Compound  Symmetry  Functional  Result
AlTi4Ge2AsO16  No. 51  DFT (r2SCAN)  bandgap calculated with spin–orbit coupling (SOC) 1.65 eV
K7LaRhTa7O24  No. 160  DFT (r2SCAN)  bandgap calculated with spin–orbit coupling (SOC) 1.45 eV
La12BiMg3Al5Se27  No. 143  hybrid DFT (HSE06)  bandgap calculated with spin–orbit coupling (SOC) 1.46 eV
Mg7CdO8  No. 123  hybrid DFT (HSE06)  bandgap calculated with spin–orbit coupling (SOC) 3.35 eV; calculated density 4.30 g/cm³; decomposition energy ΔE_d (compound minus competing phases) 67 meV/atom
CuMg30GaV16O72  No. 143  hybrid DFT (HSE06)  bandgap calculated with spin–orbit coupling (SOC) 1.82 eV
Ca9Sb2(BO3)3As  No. 194  hybrid DFT (HSE06)  bandgap calculated with spin–orbit coupling (SOC) 2.67 eV
Ba12Lu22AgScO48  No. 1  hybrid DFT (HSE06)  bandgap calculated with spin–orbit coupling (SOC) 1.58 eV
Ag8PbMg16CdGa6S32  No. 111  r2SCANh  bandgap calculated with spin–orbit coupling (SOC) 1.65 eV; calculated density 3.47 g/cm³; decomposition energy ΔE_d (compound minus competing phases) 36 meV/atom
Ba8Hf6O19(O2)  P1  hybrid DFT (HSE06)  bandgap calculated with spin–orbit coupling (SOC) 4.81 eV
Pb4Zr3TiO12  Pm  hybrid DFT (HSE06)  bandgap calculated with spin–orbit coupling (SOC) 3.65 eV; calculated density 7.88 g/cm³; decomposition energy ΔE_d (compound minus competing phases) 39 meV/atom
Sc23TaTe12S24  Pmm2  HSEsol  bandgap calculated with spin–orbit coupling (SOC) 0.50 eV; calculated density 4.03 g/cm³; decomposition energy ΔE_d (compound minus competing phases) 60 meV/atom
Mg47Zn6RuN36  P-6  hybrid DFT (HSE06)  bandgap calculated with spin–orbit coupling (SOC) 1.45 eV
Bi12RhTa2ReO28  No. 1  hybrid DFT (HSE06)  bandgap calculated with spin–orbit coupling (SOC) 1.88 eV; calculated density 9.12 g/cm³; decomposition energy ΔE_d (compound minus competing phases) 37 meV/atom
Ag4Mg8Ga3SbSe16  P-4m2  HSEsol  bandgap calculated with spin–orbit coupling (SOC) 1.17 eV; calculated density 4.48 g/cm³; decomposition energy ΔE_d (compound minus competing phases) 56 meV/atom
AgCu9Be5Si5Te20  No. 82  hybrid DFT (HSE06)  bandgap calculated with spin–orbit coupling (SOC) 1.22 eV
W4H(N2)(N3)23  P1  HSE06+D3  bandgap calculated with spin–orbit coupling (SOC) 2.57 eV; calculated density 2.44 g/cm³; decomposition energy ΔE_d (compound minus competing phases) 767 meV/atom